First-principles data

r2SCAN+rVV10 run on BaZr2TeS3 (#139) finished: mass per unit volume = 5.04 g/cc, E_compound − E_competing phases = 6 meV per atom, E_coh = 5.65 eV/atom, total density of states (TDOS) at EF = 0.19 per eV per atom
r2SCAN+rVV10 run on RbI3 (#62) finished: mass per unit volume = 4.52 g/cc, E_compound − E_competing phases = -19 meV per atom, E_coh = 2.20 eV/atom
DFT (r2SCAN) run on InOCl (#129) finished: mass per unit volume = 3.86 g/cc, E_compound − E_competing phases = 127 meV per atom, E_coh = 3.71 eV/atom; vs measured: InOCl (Pmmn): density = 4.64 g/cm³
DFT (r2SCAN) run on ZrGa2 (Cmcm) finished: mass per unit volume = 7.11 g/cc, E_coh = 4.38 eV/atom, total density of states (TDOS) at EF = 0.38 per eV per atom
DFT (r2SCAN) run on Mg2Ir5B2As (P4/mbm) finished: mass per unit volume = 14.05 g/cc, E_compound − E_competing phases = 22 meV per atom, E_coh = 5.89 eV/atom, total density of states (TDOS) at EF = 0.27 per eV per atom
r2SCAN+rVV10 run on ThNH (#131) finished: mass per unit volume = 9.40 g/cc, E_compound − E_competing phases = 55 meV per atom, E_coh = 5.93 eV/atom
DFT (r2SCAN) run on PrCo2B2 (#139) finished: mass per unit volume = 7.23 g/cc, E_compound − E_competing phases = -66 meV per atom, total density of states (TDOS) at EF = 0.38 per eV per atom
DFT (r2SCAN) run on rammelsbergite (NiAs2) finished: mass per unit volume = 7.10 g/cc, E_compound − E_competing phases = -55 meV per atom, E_coh = 3.74 eV/atom, total density of states (TDOS) at EF = 0.39 per eV per atom; vs measured: density = 7.091 g/cm³ (rammelsbergite, 300 K)
DFT (r2SCAN) run on YNi2Ge2 (#139) finished: mass per unit volume = 7.34 g/cc, E_compound − E_competing phases = -54 meV per atom, E_coh = 4.95 eV/atom, total density of states (TDOS) at EF = 0.61 per eV per atom
DFT (r2SCAN) run on C49 TiSi2 finished: mass per unit volume = 4.07 g/cc, E_coh = 5.22 eV/atom, total density of states (TDOS) at EF = 0.24 per eV per atom; vs measured: density = 3.85 g/cm³ (C49, X-ray)
DFT (r2SCAN) run on RaNiSi (#62) finished: mass per unit volume = 6.39 g/cc, E_compound − E_competing phases = 56 meV per atom, E_coh = 3.97 eV/atom, total density of states (TDOS) at EF = 0.38 per eV per atom
r2SCAN+D4 run on Sb3TeI7 (#156) finished: mass per unit volume = 5.16 g/cc, E_compound − E_competing phases = 6 meV per atom
DFT (r2SCAN) run on cubic In2Ge2O7 finished: mass per unit volume = 7.00 g/cc, E_compound − E_competing phases = -8 meV per atom, E_coh = 4.79 eV/atom
DFT (r2SCAN) run on CrB-type NiB finished: mass per unit volume = 7.31 g/cc, E_compound − E_competing phases = 2 meV per atom, E_coh = 5.67 eV/atom, total density of states (TDOS) at EF = 0.26 per eV per atom; vs measured: density = 7.13 g/cm³ (CrB type)
DFT (r2SCAN) run on TlAs2O6 (#162) finished: mass per unit volume = 6.53 g/cc, E_compound − E_competing phases = -36 meV per atom, E_coh = 4.00 eV/atom
DFT (r2SCAN) run on BaNb2O3N (#25) finished: mass per unit volume = 6.23 g/cc, E_compound − E_competing phases = 236 meV per atom, E_coh = 6.40 eV/atom, total density of states (TDOS) at EF = 0.17 per eV per atom
DFT (r2SCAN) run on ThCr2Si2-type LaIr2Si2 finished: mass per unit volume = 10.90 g/cc, E_compound − E_competing phases = -89 meV per atom, E_coh = 6.63 eV/atom, total density of states (TDOS) at EF = 0.31 per eV per atom
DFT (r2SCAN) run on Tb2Ni2Sn (#71) finished: mass per unit volume = 9.28 g/cc, E_compound − E_competing phases = 12 meV per atom, total density of states (TDOS) at EF = 0.59 per eV per atom
DFT (r2SCAN) run on La2NH (#166) finished: mass per unit volume = 6.58 g/cc, E_compound − E_competing phases = 20 meV per atom, E_coh = 4.79 eV/atom, total density of states (TDOS) at EF = 0.45 per eV per atom
DFT (r2SCAN) run on IrSi2 (#123) finished: mass per unit volume = 9.14 g/cc, E_compound − E_competing phases = 443 meV per atom, E_coh = 5.63 eV/atom, total density of states (TDOS) at EF = 0.40 per eV per atom
DFT-PBE run on LaRh3B2 (#191) finished: mass per unit volume = 9.41 g/cc, E_compound − E_competing phases = 14 meV per atom, E_coh = 6.32 eV/atom, total density of states (TDOS) at EF = 0.52 per eV per atom
DFT (r2SCAN) run on NaBiF4 (#141) finished: mass per unit volume = 5.98 g/cc, E_compound − E_competing phases = 14 meV per atom
DFT (r2SCAN) run on ordered Hg0.75Zn0.25 (#176) finished: mass per unit volume = 12.09 g/cc, E_coh = 0.62 eV/atom, total density of states (TDOS) at EF = 0.303 per eV per atom
r2SCAN+rVV10 run on Pb3Mg4TiO12 (#146) finished: mass per unit volume = 6.94 g/cc, E_compound − E_competing phases = 27 meV per atom, E_coh = 4.97 eV/atom